Simulation summary

Task: estimate the DFT (r2SCAN) result for a Na3Ge3TaSi2O14(10-1) slab [P1].
Answer: surface energy σ 1.03 J/m^2

Task: estimate the a fit to the RPA's screening (on r2SCAN's bands) result for SnZnP2 [P-4m2].
Answer: range-separation parameter μ 1.23 Å⁻¹

Q: What does HSE06+D3 give for Mo17NiS36 [Amm2]?
A: The mean atomic volume is 16.6 Å^3/atom.

Q: What does DFT (r2SCAN) give for a ZrInCuS3(010) slab [Cmcm]?
A: The surface energy σ is 0.17 J/m^2.

Task: estimate the DFT-PBEsol result for Pd2Ca2Sb [Immm].
Answer: magnetic moment per atom 0.00 Bohr magnetons per atom

Task: estimate the DFT (r2SCAN) result for MgHfZr4N6 [Cmmm].
Answer: heat of formation -1.85 eV/atom

Q: What does the study of adsorption in the RPA (on RPBE's orbitals and structures) give for a CuRu(0001) slab [R-3m] (sites: 2)?
A: The RPA site energy difference for adsorbed H (atop minus most favorable other site) is 0.69 eV and the RPA energy of CO bound to a single surface atom minus that at its lowest-energy other site is -0.26 eV.

Task: estimate the DFT (r2SCAN) result for YMgAlGeO6 [C2].
Answer: heat of formation -2.98 eV/atom